Ta2MoN3 (P-6m2)
functional: PET-OMat-S (machine-learned potential)
remark: without LO-TO splitting
highest-frequency Γ mode without LO–TO splitting: 584 1/cm

NbPd7 (I4/mmm), (100) surface, 5.9 Å film
functional: HSE06
workfunction: 4.71 eV

LaPdGa(10-10) surface (P-62m), d_slab = 12.4 Å
functional: r2SCAN
workfunction: 2.40 eV

CaPdGa2Si (C2)
functional: HSE06
DOS near E_F (about ±0.4 eV): 0.245 states/eV per atom

CaCoSb2, (101) film, about 8 Å thick (on the ordered crystal's own axes), with P for the outermost Sb
functional: LDA
DOS near E_F (about ±0.2 eV): 0.564 states/eV per atom

Ti5CrC2N4 (P1), neutral H at an interstitial site, periodic cell with 24 atoms
functional: PBEsol
DOS near E_F (about ±0.4 eV): 0.392 states/eV per atom
net spin magnetic moment per cell: 0.014 μB
largest single-site spin moment (m_max): 0.229 μB

Hf2TlC MAX phase(10-10) surface, d_slab = 8.6 Å
functional: PBEsol
theoretical bandgap energy: 0.00 eV

PuIn(1 0 1) surface (P4/mmm), d_slab = 10.5 Å
functional: PBEsol+SOC
remark: doubtful: the cells may be in different spin or electronic states, so their differences needn't come from the stated change
surface energy γ: 1.03 J m⁻²

LaScNi10 (Pmmm), neutral C at an interstitial site, periodic cell with 24 atoms
functional: r2SCAN
maximum host-atom displacement: 0.494 Å

Mg2Pb2TeSSe2 (P-1)
functional: HSE06
formation enthalpy: -0.86 eV/atom

K4MnCl6 (Im-3m), neutral Mn vacancy, 44-atom cell
functional: r2SCAN+rVV10
net spin magnetic moment per cell: 13 μB
largest single-site spin moment (m_max): 4.375 μB

La2AuGa7 (P-4m2), Ag substitutional on Au, sublattice concentration 1/4
functional: AM05
DOS near E_F (about ±0.4 eV): 0.317 states/eV per atom